Calculated properties

GaInAsSb (I2$_{1}$2$_{1}$2$_{1}$) / DFT-r2SCAN (remark: without LO-TO splitting) / highest zone-center phonon frequency: 233 cm⁻¹
Be$_{2}$CdS$_{2}$Se (Imm2) / PET-OMat-S (machine-learned potential) (remark: without LO-TO splitting) / highest zone-center phonon frequency: 550 cm⁻¹
Al$_{5}$AsSb$_{4}$ (I-4m2) / DFT-r2SCAN (remark: without LO-TO splitting) / highest zone-center phonon frequency: 351 cm⁻¹
SrLi2GeS2Se2 (C2), +1% biaxial strain in the (001) plane / DFT-r2SCAN (remark: without LO-TO splitting) / highest zone-center phonon frequency: 382 cm⁻¹